DFT results

Compound, Symmetry, System, observed, Theory, Enthalpy of formation [eV per atom]
Mg(ClO₃)₂·2H₂O, P2₁/c, -, -, r2SCAN+rVV10, -0.9
TaGe, P2₁3, -, -, DFT-PBEsol, -0.4
Hf6Zr30C36N, Pm, no spin, -, DFT-r2SCAN, -1.0
cubic AlP, -, -, "formation enthalpy = -167 kJ/mol (zinc blende, 298 K)", B3LYP, -1.0
chalcopyrite MgGeSb₂, -, -, -, r2SCAN+rVV10, -0.1
ZnHfN2, P3m1, -, -, DFT-r2SCAN, -1.2
Bi₄AgTe₆I, P3m1, spin polarisation off, -, r2SCAN+D4, -0.3
Li4F3, P4/nmm, -, -, DFT-r2SCAN, -2.6
GaInAg₂Te₄, I4̄, -, -, DFT-HSE06, -0.4
Ni₇MnAs₂, I4/mmm, -, -, DFT-r2SCAN, -0.2
CdZn4S5, I-4, -, -, HSE06+D3, -0.9
Co₄MgB₄, P4₂/nmc, -, -, DFT-r2SCAN, -0.2
Sc2AsSe, R-3m, -, -, DFT-r2SCAN, -1.8
Cu₇Nb₆, R3̄m, -, -, DFT-r2SCAN, 0.0
fcc Ga, -, spin polarisation off, -, DFT-r2SCAN, 0.1
Nb₂HfC₃, Immm, -, -, DFT-r2SCAN, -0.8
Ti₈Ga₇AsF₄₈, P1̄, -, -, r2SCAN+U, -3.2
Sn2Sb2Te4Se, P-3m1, -, -, HSE06+D3, -0.2
HfPbO₃, R3̄, -, -, r2SCAN+rVV10, -2.8
Ni2FeO2(BO3), Pbam, -, -, r2SCAN+U, -1.8
BiScTe3, R3m, -, -, r2SCAN+rVV10, -0.8
Sc2MoO6, P42/mnm, -, -, r2SCAN+rVV10, -3.1
Ga₅Ru₆Mo, Cmmm, -, -, DFT-r2SCAN, -0.3
AgSbS, Pnma, -, -, r2SCAN+rVV10, -0.1
Zr₂₆YO₅₄, Fm3̄m, -, -, DFT-r2SCAN, -3.7
Ni₆MnHf, P6₃/mmc, -, -, DFT-r2SCAN, -0.3
Mo₇NbBa₂₄O₄₈, P1, -, -, DFT-r2SCAN, -2.8
GaNb₃C₂, P6₃/mmc, -, -, DFT-r2SCAN, -0.6
PdCu₈Ag₁₆P₇Se₃₂, P1, -, -, DFT-r2SCAN, -0.2
CdSrGe, Pnma, -, -, DFT-r2SCAN, -0.6
SnGa₈, I4/mmm, -, -, DFT-r2SCAN, 0.2
GaAg₂BSe₄, I4̄, -, -, DFT-r2SCAN, -0.3